Computed values

r2SCAN run on LiBaMg [Imma, #74] finished: calculated electronic band gap = 0.00 eV
r2SCAN run on LiAgAs2S4 [P1] finished: calculated electronic band gap = 1.61 eV